Calculated properties

r2SCAN+U run on hexagonal MnInO3(10-10) (P63/mmc, no. 194), top layer MnO2, then In2O2 finished: local magnetic moment of the topmost Mn atoms = 3.21 μB
DFT (r2SCAN) run on rhombohedral Zr3Ru4Sb(0001) (R-3m, no. 166), top layer half a plane of Sb, then Ru finished: local magnetic moment of the topmost Ru atoms = 0.00 μB
DFT (r2SCAN) run on tetragonal LaFe2Ge2(101) (I4/mmm, no. 139), top layer half a plane of La, then Fe finished: local magnetic moment of the topmost Fe atoms = 2.66 μB
r2SCAN+U run on monoclinic TaVO4(001) (P21/c, no. 14), top layer 2 O, then TaV finished: local magnetic moment of the topmost V atoms = 1.47 μB
r2SCAN+U run on monoclinic Cu2Fe2Ge4O13(001) (P21/m, no. 11), top layer 2 O, then Ge finished: local magnetic moment of the topmost Fe atoms = 3.67 μB, local magnetic moment of the topmost Cu atoms = 0.67 μB
DFT (r2SCAN) run on orthorhombic Ca3Ru2O7(110) (Cmc21, no. 36), top layer O (out of CaO), then Ca (out of CaO) and O finished: local magnetic moment of the topmost Ru atoms = 1.08 μB
DFT (r2SCAN) run on hexagonal LuCo3B2(11-20) (P6/mmm, no. 191), top layer half a plane of Co, then LuCoB2 finished: local magnetic moment of the topmost Co atoms = 1.67 μB
r2SCAN+U run on FeVO4·H2O (P-1), (010) surface, ending in H (out of OH) over O, H, O (out of OH) and Fe finished: local magnetic moment of the topmost Fe atoms = 3.86 μB